{"compound": "shorted SrRuO3(001)/BaTiO3(001)/SrRuO3(001) MFM stack (tetragonal P4mm ferroelectric, RuO2 electrode termination)", "system": "17 cation planes thick, ending in BaO, cubic perovskite SrRuO3 strained to fit the film, abrupt single-domain model, with Sr in place of all the outermost cations at its top interface, polarized away from the top interface", "method": "LDA on r²SCAN+rVV10 geometries", "remark": "not checked against measurements; sensitive to spin; a band edge may be pinned at the Fermi level", "out-of-plane electric field in the film (negative when opposite to the polarization) [MV/cm]": -2.3}
{"compound": "MFM capacitor at V = 0 (film: Pca21 Hf0.5Zr0.5O2 (001), both electrodes: Mo (110))", "system": "8 cation planes thick, ordered alloy, bcc Mo strained to fit the film, abrupt single-domain model, polarization counted from cubic fluorite, with W in place of all the outermost cations and 1 O added for each outermost cation at its top interface, polarized away from the top interface", "method": "PBEsol on r²SCAN+rVV10 geometries", "remark": "not checked against measurements; the film became distorted at an interface", "out-of-plane electric field in the film (negative when opposite to the polarization) [MV/cm]": -3.9}
{"compound": "a shorted capacitor of polar (Pca21) Hf0.5Zr0.5O2 (001) between W(110) electrodes", "system": "8 cation planes thick, ordered alloy, bcc W strained to fit the film, single domain, polarization counted from cubic fluorite, with Si in place of all the outermost cations at its top interface, polarized away from the top interface", "method": "r²SCAN+rVV10", "remark": "not checked against measurements; an interface reacted", "out-of-plane electric field in the film (negative when opposite to the polarization) [MV/cm]": 1.7}
{"compound": "a shorted capacitor of wurtzite Al0.67Sc0.33N (0001) between Pt(111) electrodes", "system": "8 cation planes thick, ordered alloy with zigzag chains of the rarer cation, fcc Pt strained to fit the film, abrupt single-domain model", "method": "RPBE on r²SCAN+rVV10 geometries", "remark": "not checked against measurements", "out-of-plane electric field in the film (negative when opposite to the polarization) [MV/cm]": 1.9}
{"compound": "tetragonal PbTiO3(001) thin film (space group P4mm) with platinum (001) top and bottom electrodes shorted together", "system": "17 cation planes thick, ending in PbO, at -3% biaxial strain, fcc Pt strained to fit the film, abrupt single-domain model", "method": "r²SCAN+rVV10", "remark": "not checked against measurements", "out-of-plane electric field in the film (negative when opposite to the polarization) [MV/cm]": -2.2}